First-principles data

crystal	space group	case	functional	remark	result
HfO2, tetragonal, S.G. P42/nmc, 6.25% of cation sites occupied by Sn	-	clamped to the polar phase's (111) plane at 0% biaxial strain, in its own lowest orientation, one quasi-random Hf30Sn2O64 cell	HSE06 on r2SCAN+rVV10 geometries	not checked against measurements; the tetragonal cell is distorted, and is tetragonal only on average	calculated VBM–CBM gap (counting any defect levels) 5.9 eV
wurtzite AlN with B on 16.7% of the cation sites	-	stress-free, one quasi-random Al40B8N48 cell	HSE06 on r2SCAN+rVV10 geometries	this method missed its lab check	calculated VBM–CBM gap (counting any defect levels) 5.8 eV
LiAl3	Pm-3m	N at an interstitial site	PBEsol + defect scattering theory	not checked against measurements	dρ_0/dc (c → 0) 9.03 μΩ cm per at.%
Ga2O3 (amorphous)	-	Ga atom (bonded to 5 O; 3.50 Å from the defect) at an O vacancy holding two H (charge +2; as one H on metal and a hydroxyl; the missing O was bonded to 3 Ga; nearest metals Ga at 1.8 Å, Ga at 1.9 Å, Ga at 2.2 Å, Ga at 2.8 Å and Ga at 2.9 Å)	LAK on r2SCAN geometries	such values missed their lab check; a learned potential made the glass	⁷¹Ga quadrupole coupling constant (C_Q) 16.5 MHz
gaseous TiH2F⁻	-	triplet, anion of: fluorodihydridotitanium	ωB97M-V//ωB97X-D3(BJ)	the singlet is spin-contaminated, so the true gap is probably about twice this	S–T gap E_singlet − E_triplet (without ZPVE) 0.27 eV
0.781 at.% Al-substituted Si (Fd-3m, impurity density 3.9×10²⁰ cm⁻³)	-	periodic array of neutral dopants, at the undoped r2SCAN lattice, no spin-orbit coupling	TASK on r2SCAN geometries	not checked against measurements	VBM energy of the doped crystal relative to the pristine VBM, after alignment at the host cores 0.085 eV; VBM spectral weight 93 %; projection of the VBM state onto Al 2.2 %; conduction-band shift ΔE_c relative to the undoped crystal, aligned at the host cores 0.029 eV; retained spectral weight at the conduction band minimum (CBM) 99 %; percentage contribution of aluminum to the conduction band minimum (CBM) 0.4 %
the reaction CH3N(CH)CH2* → CH3N(CH)CH* + H* on Mo(110)	-	-	optB88-vdW//rev-vdW-DF2	the same calculation in rev-vdW-DF2 missed its lab check	activation energy (E_a) relative to the adsorbed reactant state 0.56 eV
aqueous-phase Hf(OH)2F-OHf(OH)3	-	before any attack on the bond shown by the dash	B3LYP-D4/C-PCM	-	Hf–O distance to the leaving group 1.962 Å
gaseous SeOF4	-	name: tetrafluorooxoselenium	B2GP-PLYP-D3(BJ)//ωB97X-D3(BJ)	not checked against measurements	vertical ionization energy 13.29 eV; IE_ad 12.28 eV; VEA 1.57 eV; vertical detachment energy of the anion 5.27 eV
gaseous CrCl2⁻	-	sextet, anion of: chromium dichloride	ωB97X-D3(BJ)	-	q_Hirshfeld(Cr) 0.04 e; Hirshfeld net atomic charge on each chlorine -0.52 e; Hirshfeld spin density on Cr 4.79; Hirshfeld spin population ρ_spin of each Cl 0.10
a parallel bilayer of HfS2 on H-MoTe2 sliding from AbA BcA to AbA CaB stacking	-	sites lettered from the bottom, anions in capitals, strained to a common lattice	rev-vdW-DF2	not checked against measurements; rough, as the gap is nearly or fully closed; sensitive to the choice of valence shells	interlayer binding energy (in AbA BcA stacking) 21.87 meV/Å²; sliding barrier (out of AbA BcA stacking) 34.65 meV per unit cell; sliding barrier per area (out of AbA BcA stacking) 3.144 meV/Å²; sliding energy barrier from AbA CaB stacking 2.23 meV per unit cell; peak interlayer shear stress (out of AbA BcA stacking) 563 MPa
monoclinic HfO2	P2_1/c	H atom occupying an O lattice site, threefold O site, charge +1, no free-carrier scattering, 1e20 defects/cm³	PBEsol (partly with r2SCAN force constants) + T-matrix and Boltzmann transport	the same calculation in r2SCAN missed its lab check on dopants that give free carriers; the host's anharmonic force constants fit less well than usual	⟨τ_ph-def⁻¹⟩ at 1.5 THz (mass difference only) 0.0086 ns⁻¹; ⟨τ_ph-def⁻¹⟩ at 2 THz (mass difference only) 0.025 ns⁻¹; ⟨τ_ph-def⁻¹⟩ at 3 THz (mass difference only) 0.12 ns⁻¹; ⟨τ_ph-def⁻¹⟩ at 4 THz (mass difference only) 0.61 ns⁻¹; ⟨τ_ph-def⁻¹⟩ at 6 THz (mass difference only) 7.4 ns⁻¹; ⟨τ_ph-def⁻¹⟩ at 8 THz (mass difference only) 31 ns⁻¹
one Li atom on free-standing monolayer 1T-TiS2 with one S vacancy in the upper face	-	-	HSE06+rVV10 on r2SCAN+rVV10 geometries	not checked against measurements	penetration barrier from above, relative to the landing site 2.05 eV; through-sheet diffusion barrier from below, starting at the landing site 2.01 eV
gaseous SnCl2(OH)	-	name: dichloro(hydroxo)tin	binary-encounter-Bethe (BEB) theory on Hartree-Fock orbitals with an ωB97M-V threshold	not checked against measurements	maximum total electron-impact ionization cross section 11.0 Å²; incident electron energy at maximum ionization cross section 72 eV
Ru	P6_3/mmc	substitutional W	RPBE on r2SCAN geometries	not checked against measurements	W defect formation energy (reference: elemental bulk W) -0.27 eV
(001) silicon with a Si4O5N2 overlayer	-	Si dangling bond (backed by three Si, a centre of the Pb family) with P in place of the Si near the interface, 0.9 Å into the Si from interface 1	r2SCAN	one site in one model; not checked against measurements	passivation reaction energy (negative if exothermic) exchanging atoms with black P and Si (Fermi level at mid-gap of Si) -1.37 eV
gaseous AsH2(OiPr)	-	name: isopropoxyarsine	B2GP-PLYP-D3(BJ)//ωB97X-D3(BJ)	not checked against measurements; the ion is at best metastable	IE_ad 8.82 eV; AEA -0.35 eV; vertical detachment energy of the anion 0.94 eV
amorphous In-Ga oxide (In:Ga = 3:1)	-	O atom (bonded to 3 In and 1 Ga; 3.58 Å from the defect) at interstitial H (charge +1; as a hydroxyl; nearest metals In at 2.8 Å, Ga at 2.9 Å, In at 2.9 Å, In at 3.1 Å and In at 3.1 Å)	r2SCAN	not checked against measurements; a learned potential made the glass; includes a lasting rearrangement of the glass; without the cell's charged background, about 0.2 eV higher per unit of positive charge; with the core hole its sign may differ	initial-state O 1s core-level shift (CLS) from the mean O binding energy in the defect-free film 0.11 eV; initial-state O 1s core-level shift (CLS) from the same atom's binding energy in the pristine structure 0.03 eV
TaC	Fm-3m	bound Cl–vacancy pair, with the vacancy on the C site,, Cl next to 6 Ta and 12 C, including the vacancy's formation, Cl taken from HCl with release of H2, removed C referred to the pure element	r2SCAN+rVV10 on rescaled r2SCAN geometries	not checked against measurements	solution energy E_sol excluding zero-point energy 3.97 eV; impurity solution energy after r2SCAN zero-point correction 3.98 eV
[Co(C2H4NO2)(H2O)4]⁺(aq)	-	octahedral, quartet, ligand bound by 1 amine N and 1 carboxyl O; ligand, in any protonation state: glycinate	ωB97M-V/SMD//B3LYP-D4 with 12 explicit outer waters	-	total outer-water charge (IAO) 0.24 e
Zr5ZnSb3	P63/mcm	r2SCAN structure	LAK	-	⟨v_F⟩ 3.89 ×10⁵ m/s
the reaction SiI3* → SiI2* + I* on Si-terminated Mo3Si(110)	-	-	rev-vdW-DF2	-	transition-state Si–I bond length for the bond being broken 3.35 Å; imaginary frequency of the transition state (magnitude, rigid slab) 68 cm⁻¹; net Bader charge on the adsorbate in the activated complex -0.45 e; ZPE correction to E_a,fwd -0.01 eV
reaction Al(CH3CH(CH2)CH3)* → Al* + CH3CH(CH2)CH3* on Al-terminated γ-TiAl(110)	-	-	harmonic transition-state theory on r2SCAN+rVV10//rev-vdW-DF2	the same calculation in rev-vdW-DF2 missed its lab check on barriers; the slab's lower magnetic state isn't used	log10 of the forward rate constant in s⁻¹ at 200 °C -1.9; log10 of the forward rate constant in s⁻¹ at 300 °C 0.7; log10 of the forward rate constant in s⁻¹ at 400 °C 2.5; log10(k_rev/s⁻¹) at 300 °C, per site at unit coverages 11.3
gaseous TaCl3(OSiH3)	-	name: trichloro(siloxo)tantalum	ωB97M-V//ωB97X-D3(BJ)	not checked against measurements	IE_ad 6.60 eV